First-principles data

- trigonal ZrV5CN5 [P3m1], +2% equibiaxial strain in (0001), other strain components zero: DFT-PBE density of states within about 0.4 eV of the Fermi level 0.505 states/eV per atom
- trigonal NbSi3C4 [P3m1]: DFT-r2SCAN (remark: doubtful: the average over energy may be far from the value at the Fermi level itself, and can even change the other way) density of states within about 0.4 eV of the Fermi level 0.170 states/eV per atom
- rhombohedral Zr2Ti4NbN7 [R-3m], under 12 GPa pressure: DFT (LDA) density of states within about 0.4 eV of the Fermi level 0.363 states/eV per atom
- WMo3SeTe7 [Pm], +2.4% biaxial strain in the (001) plane, other dimensions held: rev-vdW-DF2 density of states within about 0.4 eV of the Fermi level 0.382 states/eV per atom, mean in-plane stress, positive in tension 3.784 GPa
- trigonal WTi3Se5Te3 [P3m1]: DFT-PBE density of states within about 0.4 eV of the Fermi level 0.526 states/eV per atom
- BaTiIr6Si4 [P6/mmm]: DFT-r2SCAN (remark: doubtful) density of states within about 0.4 eV of the Fermi level 0.554 states/eV per atom
- monoclinic TlTi5S8 [C2/m], -2.4% equibiaxial strain in (001): DFT-PBEsol density of states within about 0.4 eV of the Fermi level 0.535 states/eV per atom, energy relative to the unstrained cell 10.30 meV/atom, mean in-plane stress, positive in tension -3.915 GPa
- trigonal VW2MoS8 [P3m1]: DFT (LDA) density of states within about 0.4 eV of the Fermi level 0.210 states/eV per atom, largest spin moment on one atom 0.042 μB
- orthorhombic MnIr3 [Cmcm], +2% equibiaxial strain in (001): DFT-PBE density of states within about 0.4 eV of the Fermi level 0.956 states/eV per atom, largest spin moment on one atom 2.473 μB
- monoclinic Ge8Si7C [Cm], uniaxial strain ε = -2.4% along [001]: GFN1-xTB (tight binding) density of states within about 0.4 eV of the Fermi level 0.093 states/eV per atom, energy relative to the unstrained cell 4.330 meV/atom, uniaxial stress, positive in tension -2.626 GPa
- Mn4Ni3Pd [Im-3m], on the lattice of Mn4Zn3Pd: DFT (LDA) density of states within about 0.4 eV of the Fermi level 0.875 states/eV per atom, largest spin moment on one atom 3.260 μB
- WMoTa2S8 [P3m1], -1.5% biaxial strain in the (0001) plane, other dimensions held: PBE+D3(BJ) density of states within about 0.4 eV of the Fermi level 0.314 states/eV per atom, energy relative to the unstrained cell 7.684 meV/atom, mean in-plane stress, positive in tension -4.433 GPa
- TiVO4 [Pmmm], -0.5% biaxial strain in the (001) plane: DFT-PBEsol density of states within about 0.4 eV of the Fermi level 0.394 states/eV per atom, spin polarisation near the Fermi level 86.27 %, largest spin moment on one atom 0.986 μB
- tetragonal Fe6CoNi5 [P4/mmm]: WC (remark: doubtful: the average over energy may be far from the value at the Fermi level itself, and can even change the other way) density of states within about 0.4 eV of the Fermi level 0.831 states/eV per atom
- orthorhombic TiV2NbO8 [Pmmm], uniaxial strain ε = +0.8% along [100]: DFT (LDA) density of states within about 0.4 eV of the Fermi level 0.524 states/eV per atom, spin polarisation near the Fermi level 72.62 %, largest spin moment on one atom 1.243 μB
- PbGe3 [P3m1]: LAK density of states within about 0.4 eV of the Fermi level 0.136 states/eV per atom
- W2Ti2SeSTe6 [Pm], -0.75% biaxial strain in the (001) plane: DFT-PBEsol density of states within about 0.4 eV of the Fermi level 0.481 states/eV per atom
- trigonal Hf3Mo3C2N4 [P-3m1], under 10 GPa pressure: DFT-r2SCAN density of states within about 0.4 eV of the Fermi level 0.404 states/eV per atom
- trigonal Zr10Al6O [P-31m], -3.6% equibiaxial strain in (11-20): DFT-r2SCAN density of states within about 0.4 eV of the Fermi level 0.734 states/eV per atom
- L12 Fe3Ga, ferromagnetic: DFT-PBEsol density of states within about 0.4 eV of the Fermi level 0.639 states/eV per atom, spin polarisation near the Fermi level -23.51 %, largest spin moment on one atom 2.300 μB [measured: Fe3Ga (Fm-3m): ordered moment = 1.5 μB (for Fe, 298 K, site A)]
- cubic Sr4Bi3 [I-43d], uniaxial strain ε = +2.4% along [111]: DFT-PBE (remark: doubtful) density of states within about 0.4 eV of the Fermi level 0.563 states/eV per atom
- orthorhombic Na9Ga4 [Cmcm], +3% equibiaxial strain in (001): DFT-PBEsol (remark: doubtful) density of states within about 0.4 eV of the Fermi level 0.404 states/eV per atom
- monoclinic ordered MoSi0.5Ge1.5 [Pm], +1% equibiaxial strain in (001): DFT-r2SCAN density of states within about 0.4 eV of the Fermi level 0.114 states/eV per atom, energy relative to the unstrained cell 3.312 meV/atom, mean in-plane stress, positive in tension 3.563 GPa
- orthorhombic NbW3Se8 [Pmm2]: GFN1-xTB (tight binding) density of states within about 0.4 eV of the Fermi level 0.304 states/eV per atom
- TaNbN2 [Pmm2], +2.4% biaxial strain in the (100) plane: DFT-PBE density of states within about 0.4 eV of the Fermi level 0.103 states/eV per atom, energy relative to the unstrained cell 27.71 meV/atom, mean in-plane stress, positive in tension 16.38 GPa
- MgCr4O8 [F-43m]: revPBE (remark: doubtful) density of states within about 0.4 eV of the Fermi level 0.510 states/eV per atom, spin polarisation near the Fermi level 99.97 %
- orthorhombic Ba2LaCu3O7 [Pmmm], -1.6% equibiaxial strain in (001): DFT-PBEsol (remark: doubtful) density of states within about 0.4 eV of the Fermi level 0.328 states/eV per atom
- rhombohedral La3Co2 [R-3], at the lattice parameters of La3Ir2: DFT-r2SCAN density of states within about 0.4 eV of the Fermi level 0.983 states/eV per atom
- TaSiGe2 [P3m1]: DFT-PBE density of states within about 0.4 eV of the Fermi level 0.646 states/eV per atom
- hexagonal Cu2AsCl [P-6m2], under 8 GPa pressure: PBE+D3(BJ) density of states within about 0.4 eV of the Fermi level 0.262 states/eV per atom
- orthorhombic LiTa2O5 [Cmcm]: RPBE density of states within about 0.4 eV of the Fermi level 0.099 states/eV per atom
- Ta2NbN3 [Imm2], -1.5% uniaxial strain along [010]: DFT-PBEsol density of states within about 0.4 eV of the Fermi level 0.091 states/eV per atom, energy relative to the unstrained cell 6.185 meV/atom, uniaxial stress, positive in tension -12.25 GPa